Simulation summary

[Al(C6H5O)(H2O)5]²⁺ in aqueous solution, octahedral, singlet, ligand bound by 1 phenolic O; ligand, in any protonation state: phenolate | B3LYP-D4/C-PCM with no outer waters | O-H bond length of the most positive H 0.973 Å | zero-point energy 582.3 kJ/mol | coordination number of Al 6
aqueous [Zn(CH5N)(H2O)5]²⁺, octahedral, singlet, ligand bound by 1 amine N; ligand, in any protonation state: methylamine | B3LYP-D4/C-PCM with no outer waters | O-H bond length of the most positive H 0.971 Å | zero-point energy 496.4 kJ/mol | coordination number of Zn 6